Computed values

| Compound | Space group | Case | lab value | Method | Remark | Result |
|---|---|---|---|---|---|---|
| BaHfAg₂Sb₄ | P4mm, tetragonal | - | - | DFT (r2SCAN) | doubtful: it includes the strain energy of another functional's geometry | energy of formation -0.38 eV/atom |
| h-yttrium orthoferrite | P6₃/mmc, hexagonal | +1.5% biaxial strain in the (0001) plane | - | SCAN | not the ground state | largest spin moment on one atom 4.125 μB |
| BaPbTi2O6 | Amm2 | -1.6% uniaxial strain along [001] | - | MACE-MPA-0 (machine-learned potential) | - | energy relative to the unstrained cell 1.326 meV/atom; uniaxial stress, positive in tension -2.052 GPa |
| aluminum antimonate | P3₂21, trigonal | - | - | DFT-PBE | - | density 3.597 g/cm³; mean distance to the nearest neighbour 1.792 Å; lattice constant a 5.324 Å; lattice constant c 12.00 Å; mean distance from the Sb site to its 4 nearest neighbours 1.890 Å |
| Ti5Al2C3 | R-3m | - | - | DFT (r2SCAN) | doubtful: it includes the strain energy of another functional's geometry | energy of formation -0.88 eV/atom |
| SiGe | P3̄m1, trigonal | - | - | DFT-PBEsol | - | elastic constant C44 42.38 GPa |
| VNbS₂Se₂ | P3m1, trigonal | - | - | vdW-DF-cx | - | calculated band gap 0.00 eV |
| Mn₄Pt₃Si | C2, monoclinic | - | - | DFT-PBE | - | energy of formation -0.32 eV/atom |
| Ta₇Cr₃B₈ | P6/mmm, hexagonal | - | - | DFT-PBE | - | net moment 0.00 μB/atom |
| WZrS₄ | - | atomically thin sheet | - | hybrid DFT (HSE06) | - | calculated band gap 0.00 eV |
| SnSb2O4 | R-3m | - | - | PBE+D3(BJ) | - | lowest optical phonon at the zone centre (negative if imaginary) -163.8 cm⁻¹ |
| Cd5HgS3Se3 | P3m1 | - | - | hybrid DFT (HSE06) | - | calculated smallest direct gap 1.155 eV |
| hexagonal potassium bismuthide | P6₃/mmc, hexagonal | - | density 2.98 g/cm³ (hexagonal, calculated (X-ray) density), a = 6.19, c = 10.955 Å (hexagonal) | DFT-PBEsol | - | density 3.070 g/cm³; mean distance to the nearest neighbour 3.569 Å; lattice constant a 6.122 Å; lattice constant c 10.88 Å; mean distance from the Bi site to its 11 nearest neighbours 3.791 Å |
| SnGe₇S₂Se₆ | Pm, monoclinic | -1.6% biaxial strain in the (001) plane | - | rev-vdW-DF2 | - | lattice constant a 4.285 Å; lattice constant b 3.824 Å; lattice constant c 22.26 Å; density 5.305 g/cm³; mean distance to the nearest neighbour 2.552 Å; shortest distance from Sn to its first shell of neighbours 2.668 Å |
| SnSi₂CGe₂ | P3m1, trigonal | - | - | DFT-PBE | - | bulk modulus 66 GPa |
| ZnGaAl | P4mm, tetragonal | - | - | DFT-PBEsol | - | lowest optical phonon at the zone centre (negative if imaginary) 22.06 cm⁻¹ |